ωB97X gives CuAgB2Se4 (I-4, No. 82) ((001) in-plane biaxial strain of +0.5%) a calculated smallest direct gap of 7.014 eV.

HISS predicts that TiNb2Al (P4_2/mmc, No. 131) has a calculated bandgap of 0.0 eV.

HSE06 hybrid DFT predicts that Ni6Ga2Al (C2/m, No. 12) has an average DOS within approximately ±0.2 eV of the Fermi level of 0.409 states/eV per atom.

DFT-LDA predicts that Pb2ZnSnS4 (R-3m) has a ΔE_f of -0.5 eV atom⁻¹.

HSE06 hybrid DFT gives NbV4Co (F-43m, No. 216) (remark: doubtful: it includes the strain energy of another functional's geometry) a ΔE_f of 0.2 eV atom⁻¹.

HSE06 hybrid DFT gives IrTl2AsO8 (Cmmm, No. 65) a max. atomic spin moment m_s of 1.175 μB.

DFT (PBEsol) predicts that Zr4FeCu3 (P4/mmm, No. 123) has a lowest zone-center optical phonon frequency (negative if imaginary) of 47.51 cm-1.

DFT (PBEsol) predicts that FeCu7 (Fm-3m) has a volume of 12 Å³/atom.

r2SCAN meta-GGA predicts that Au8InSn2 (C2/m) has a volume of 19 Å³/atom.

DFT (PBEsol) gives CaBi2ZrO6 (R3, No. 146) (remark: doubtful) an orientationally averaged effective hole mass (harmonic average) of 2.790 m0.

B3PW91 gives PtZrSnSe6 (P-31c, No. 163) a calculated bandgap of 1.6 eV.

DFT (PBEsol) predicts that Ag2HgSiS4 (Pmn21) (-1.5% biaxial strain in the (001) plane) has a volume of 21 Å³/atom.